First-principles data

Q: What does MS-B86bl give for CaZnPH [R$\bar{3}$m] (remark: doubtful: it includes the strain energy of another functional's geometry)?
A: The heat of formation is -0.66 eV atom⁻¹.

Task: estimate the r²SCAN result for Cu$_{5}$Ir [Amm2] (remark: doubtful: it includes the strain energy of another functional's geometry).
Answer: heat of formation 0.07 eV atom⁻¹

Q: What does PET-OMat-S (machine-learned potential) give for Sc2MnS [Cmcm] (remark: doubtful: it relaxed to a cell whose proportions differ from the given one's by over 8%)?
A: The heat of formation is -0.93 eV atom⁻¹.

Task: estimate the MACE-MPA-0 (machine-learned potential) result for CrTi$_{2}$ZrN$_{4}$ [R3m].
Answer: heat of formation -1.38 eV atom⁻¹